Within DD-r2SCANH, Bi2O6Te in Cmce is found to have a calculated Eg^dir of 3.208 eV and a median optical excitation energy of 8.730 eV. Within HSE06 hybrid DFT, RaSrSTe in R3m is found to have a formation energy of -2.0 eV atom⁻¹. Within DFT (PBEsol), VCo2 in Immm (on the lattice of VPt2) (remark: doubtful) is found to have a DOS near EF (about ±0.2 eV) of 1.678 states/eV per atom, an average band velocity magnitude at EF of 2.115 10⁵ m/s, a spin polarisation in the vicinity of the Fermi level of -41.95 %, an isotropic shear modulus μ (Hill approximation) of 38.64 GPa, a VRH-averaged elastic modulus E of 90.15 GPa and a max. atomic spin moment ms of 1.464 μ_B. Within HSE06 hybrid DFT, Sr2Cu2BiSb in P-4m2 is found to have a calculated Eg of 0.3 eV.